| compound | system | functional | remark | Hirshfeld charge on the Mo in the product [e] |
|---|---|---|---|---|
| bimolecular oxidative-addition reaction between Mo(CO)₅(g) and HBr(g) producing MoHBr(CO)₅(g) | - | ωB97X-D3(BJ) | the path may end in a higher isomer of the product | 0.24 |
| gas-phase reaction MoCp2 + Si(OH)(CH3)(OSiH3)2 → MoH(OSi(CH3)(OSiH3)2)Cp2 | second reactant: a molecular model of a silanol beside a methyl; surface modeled: a low-k organosilicate | ωB97X-D3(BJ) | - | 0.51 |
| bimolecular oxidative-addition reaction between MoI₄(g) and CH₄(g) producing MoH(CH₃)I₄(g) | - | ωB97X-D3(BJ) | - | 0.42 |